{"compound": "Ir (fcc) GB Σ9 (771)/(-5-57) (asymmetric tilt about [1-10])", "method": "PBEsol + Landauer transport", "remark": "the same calculation in r2SCAN missed its lab check", "area-normalized resistance [fΩ m²]": 0.583, "mean probability of electron backscattering into the (771) grain for incidence from that grain [%]": 54.6, "mean probability of electron backscattering into the (-5-57) grain for incidence from that grain [%]": 52.7, "area-normalized Landauer conductance [×10¹⁵ S/m²]": 0.9190}
{"compound": "amorphous form of Ga₂O₃", "system": "H atom (neighbours Ga at 1.52 Å (which has 3 O); nearest O at 2.41 and 2.46 Å) at interstitial H (charge -1; as H on metal; nearest metals Ga at 1.5 Å, Ga at 2.3 Å, Ga at 3.0 Å, Ga at 3.4 Å and Ga at 3.5 Å)", "method": "DFT (r2SCAN)", "remark": "such values missed their lab check, which had only other elements; a learned potential made the glass; usually not the lowest form at this charge; includes a lasting rearrangement of the glass", "²H NMR quadrupolar coupling parameter C_Q [MHz]": 0.095, "EFG asymmetry parameter η": 0.04}
{"compound": "m-HfO₂", "system": "substitutional N impurity at the O site paired with a H interstitial defect, charge +1, spin 1/2, on the O site with 3 Hf at a mean 2.08 Å, about C1 symmetry, nucleus: H with 1 N at 1.03 Å and 1 Hf at 2.47 Å, part of the defect, 1.03 Å from the atom with the most spin", "method": "DD-PBE0 on HSE06 geometries", "remark": "this charge is never the stable one", "isotropic component of the ¹H hyperfine tensor [MHz]": -44.6, "¹H dipolar hyperfine coupling T (A∥ = a_iso + 2T) [MHz]": 24.7, "site spin magnetisation (Voronoi-cell integration) [electrons]": 0.041}
{"compound": "Y-doped zinc-blende Al₀.₇₅Sc₀.₂₅N (4.17% of cations replaced)", "system": "zero stress, one Al₃₄Sc₁₂Y₂N₄₈ special quasirandom structure (SQS)", "method": "r²SCAN+rVV10", "average Bader charge of Al [e]": 2.48, "average Bader charge of Sc [e]": 1.86, "average Bader charge of Y [e]": 1.95, "average Bader charge of N [e]": -2.31}
{"compound": "the gas-phase dissociative electron attachment e⁻ + SiF2ClI → SiFClI + F⁻", "method": "CCSD(T)//ωB97X-D3(BJ)", "remark": "not checked against measurements", "thermodynamic threshold energy at 0 K [eV]": 3.32}
{"compound": "tetragonal P42/nmc HfO₂ with Ti substituting 6.25% of the cations", "system": "in-plane lattice fixed to the polar phase's (111) plane at -2% biaxial strain, most stable orientation of this phase, one Hf₃₀Ti₂O₆₄ special quasirandom structure", "method": "r²SCAN+rVV10", "remark": "the tetragonal cell is distorted, and is tetragonal only on average", "crystal volume per cation-sublattice site [Å^3]": 33.72, "in-plane film stress, averaged over the two in-plane directions (tensile > 0) [GPa]": 2.6}
{"compound": "reaction Rh(CH2CCH2)* → Rh* + CH2CCH2* on Si-terminated MnP-type RhSi(011) (axes b < a < c)", "method": "optB88-vdW//rev-vdW-DF2", "remark": "this method puts whole depositions too far uphill", "reaction energy with each species adsorbed separately [eV]": 0.48}
{"compound": "gas-phase reaction GaMe2(NiPr2) → GaHMe2 + iPrN=CMe2", "method": "PBE0-D3(BJ)", "transition-state imaginary wavenumber (magnitude) [cm^-1]": 623, "dTS(C-H), breaking bond [Å]": 1.681, "dTS(Ga-N), breaking bond [Å]": 2.069, "Ga···H separation in the TS structure for the nascent bond [Å]": 1.691}
{"compound": "Be-doped rock-salt MgO (2 Be replacing Mg in 16 formula units)", "system": "one quasi-random cell, (111) film at 0% biaxial strain, space group Cm, pseudocubic axes a ≤ b ≤ c", "method": "PBEsol on r²SCAN+rVV10 geometries", "remark": "this method missed its lab check", "electronic contribution to the permittivity along a": 3.18, "ε^∞_bb": 3.18, "high-frequency dielectric constant along c": 3.20}
{"compound": "Si₂ON₂", "space_group": "Cmc2₁", "system": "F interstitial defect", "method": "G0W0 from r²SCAN + r²SCAN relaxation energies", "remark": "a lower state may be missing; the host's gap may be too narrow; not converged with the cell's size; not checked against measurements", "trap level Et − Ev (+1/0) [eV]": 1.47, "acceptor ionization energy (0/-1) [eV]": 1.25}
{"compound": "gas-phase reaction Ti(N(CH3)2)2Cl2 → Ti(N(CH3)2)Cl2 + N(CH3)2", "method": "CCSD(T)//PBE0-D3(BJ)", "remark": "not checked against measurements", "reaction enthalpy at 298 K [kJ mol⁻¹]": 330.7}
{"compound": "Mg at the Σ3 (112)[1-10] symmetric tilt grain boundary in fcc Rh", "system": "substituting on the most compressed Rh site, one solute atom per 0.71 nm²", "method": "DFT (r2SCAN)", "remark": "this method missed its lab check", "impurity segregation energy with respect to the substitutional position in bulk Rh (negative = attractive) [eV]": 0.11}
{"compound": "a Si dangling bond (backed by three O) near the interface of SiO2 on the polar faces of 4H-SiC", "system": "4.6 Å into the amorphous SiO2 from interface 1, the Si face, (0001), of 4H-SiC against SiO2, total charge 0, reaction: Si• + NH3 → Si-NH2 + H", "method": "DFT (r2SCAN)", "remark": "one path at one site in one model; the bonds that change differ from those named; not checked against measurements", "backward barrier [eV]": 0.43}
{"compound": "the reaction CH3OH* → CH2OH* + H* on Si-terminated NbSi2(10-12)", "method": "RPBE//rev-vdW-DF2", "ETS − EIS, with the adsorbed reactant as initial state [eV]": 1.31, "ETS − E(gas-phase reactant) [eV]": 1.23}
{"compound": "amorphous phase of In-Ga-Zn-O with 1:2:1 cation stoichiometry", "system": "O atom (bonded to 3 In and 1 Zn; 2.92 Å from the defect) at an O vacancy holding one H (charge -1; as H on metal; the missing O was bonded to 1 In, 2 Ga and 1 Zn; nearest metals Ga at 1.8 Å, In at 2.0 Å, In at 2.2 Å, Zn at 2.5 Å and In at 3.2 Å)", "method": "DFT (r2SCAN)", "remark": "not checked against measurements; a learned potential made the glass; the structure isn't a minimum in HSE06; metals trap two of the electrons, and in HSE06 such forms are almost never as stable as charge +1; without the cell's charged background, about 0.2 eV higher per unit of positive charge; with the core hole its sign may differ", "O 1s binding energy shift without final-state effects, relative to the O average in the defect-free film [eV]": -0.72, "initial-state chemical shift of the O 1s XPS binding energy from the same atom's defect-free value [eV]": -0.38}
{"compound": "dissociative electron capture by gaseous SnF₂(NH₂)₂ to give SnF(NH₂)₂ + F⁻", "method": "B2GP-PLYP-D3(BJ)//ωB97X-D3(BJ)", "remark": "not checked against measurements", "thermodynamic threshold energy at 0 K [eV]": 1.48}
{"compound": "Ge4Se3S", "space_group": "P-1", "system": "La on Ge's site, an ordered alloy, on the 2i site with 1 S + 2 Se neighbours at a mean 2.53 Å", "method": "r²SCAN+rVV10 with HSE06 band edges + a hydrogenic model with r²SCAN's band mass", "remark": "less sure for a partly filled d or f shell; this method missed its lab check", "trap level Et − Ev (+1/0) [eV]": 1.44, "donor ionization energy (+1/0) [eV]": 0.01}
{"compound": "attack by H₂O₂, with retention of its O–O bond, that ruptures the Si–O bond of a Si(OH)₃-OSi(OH)₃ cluster representing SiO₂ in aqueous medium", "system": "3 extra explicit H2O, [etchant] = 1 M, associative pathway", "method": "ωB97M-V/C-PCM//B3LYP-D4", "remark": "this method missed its lab check", "Gibbs free energy of activation ΔG‡ at 25 °C for the greatest climb from the reactants or any previously reached minimum [kJ mol⁻¹]": 77.0, "per-bond log10 TST rate (rate in s⁻¹) for 1 M etchant at T = 25 °C": -0.7}
{"compound": "reaction Ru(EtCp)(dmpd)* → Ru(cyclo[C(CHCH3)CHCHCHCH])(dmpd)* + H* on Ru(0001) precovered with 0.6 dmpd per nm²", "system": "1.59 nm² cell, dmpd: 2,4-dimethylpentadienyl", "method": "harmonic transition-state theory on rev-vdW-DF2", "remark": "this method missed its lab check on clean surfaces' barriers; may be too fast, as any rise to the separated fragments isn't counted", "log10(k1/s⁻¹), forward step, T = 200 °C": 10.6, "log10(k1/s⁻¹), forward step, T = 300 °C": 11.0, "log10(k1/s⁻¹), forward step, T = 400 °C": 11.3}
{"compound": "reaction CH2OH* → CH2* + OH* on Si/Ti-terminated C54-TiSi2(131) (axes a < b < c)", "method": "r²SCAN+rVV10//rev-vdW-DF2", "remark": "the same calculation in rev-vdW-DF2 missed its lab check", "ETS − EIS, with the adsorbed reactant as initial state [eV]": 0.49}
{"compound": "CHCC(ads) → CCC(ads) + H(ads) on Al-terminated θ-phase CuAl₂(001)", "method": "harmonic transition-state theory on r²SCAN+rVV10//rev-vdW-DF2", "remark": "the same calculation in rev-vdW-DF2 missed its lab check on barriers; the surface itself rearranges", "log10(k1/s⁻¹), forward step, T = 200 °C": -6.6, "log10(k1/s⁻¹), forward step, T = 300 °C": -3.1, "log10(k1/s⁻¹), forward step, T = 400 °C": -0.6, "log10 of the reverse rate constant in s⁻¹ at 300 °C, per site at unit coverages": 5.2}
{"compound": "NbC", "space_group": "Fm-3m", "system": "slip by 1/2[1-10] on (111)", "method": "PBEsol on r²SCAN geometries", "remark": "not checked against measurements", "unstable stacking fault energy γ_usf with in-plane relaxation also allowed [mJ/m²]": 1671}
{"compound": "monoclinic (P21/c) HfO2 with Sc on 6.25% of the cation sites, compensating vacancies on 1.56% of the O sites and uncompensated vacancies on 3.12% of the O sites", "system": "stress-free, one quasi-random Hf30Sc2O61 cell", "method": "DFT (r2SCAN)", "remark": "not checked against measurements", "calculated Eg (counting any defect levels) [eV]": 1.07}
{"compound": "Si0.5Ge0.5(100)-(2×1), with one H on each dimer atom, then modified (added HCl: 4.9 per nm²)", "system": "recoil ejection of GeH2 from the surface, kick along the outward normal to the group GeH2 as a whole, which has 1 Ge-Si and 1 Ge-Ge bonds to the surface and whose Ge lies 3.36 Å below the highest atom, 1.22 nm² cell at 0 K", "method": "HSE06 on r²SCAN geometries", "remark": "not checked against measurements", "energy required to fully detach neutral GeH₂ without re-optimisation of either fragment [eV]": 4.36}